Computed values

Compound  Case  Theory  Transmission coefficient κ (Eckart tunneling, highest TS, 100 °C)  Transmission coefficient κ (Eckart tunneling, highest TS, 200 °C)  Transmission coefficient κ (Eckart tunneling, highest TS, 300 °C)  Transmission coefficient κ (Eckart tunneling, highest TS, 400 °C)
gas-phase protolysis MnCp2 + HI → MnCpI + CpH  -  ωB97M-V//ωB97X-D3(BJ)  1  1  1  1
the gas-phase ligand exchange WF6 + GeH4 → WHF5 + GeH3F  -  ωB97M-V//ωB97X-D3(BJ)  1.1  1  1  1
gas-phase protolytic release of EtCpH from (EtCp)Rh(CO)2 by HBr, leaving RhBr(CO)2  EtCpH: 1-ethylcyclopentadiene  ωB97M-V//ωB97X-D3(BJ)  1  1  1  1
homogeneous gas-phase protolytic reaction between InH2Cl and H2 producing InH3 and HCl  -  ωB97M-V//ωB97X-D3(BJ)  1.8  1.4  1.3  1.2
gas-phase abstraction by NH2 from Ir(N,N'-dimethylacetamidinate)(CO)2, giving Ir(CH3NC(CH2)NCH3)(CO)2 + NH3  Me-amd: N,N'-dimethylacetamidinate  ωB97M-V//ωB97X-D3(BJ)  9.2  3.9  2.5  1.9
homogeneous gas-phase protolytic reaction between SiF4 and HBr producing SiBrF3 and HF  -  ωB97M-V//ωB97X-D3(BJ)  1.2  1.1  1.1  1.1
bimolecular gas-phase addition step BCl3 + WOF4 → W(BCl2O)ClF4  -  ωB97M-V//ωB97X-D3(BJ)  1  1  1  1